Calculated properties

crystal  symmetry  system  functional  calculated E<sub>g</sub>^dir [eV]
TaVO5  Pmn21  +0.8% biaxial strain in the (010) plane  PBE0+D3(BJ)  4.048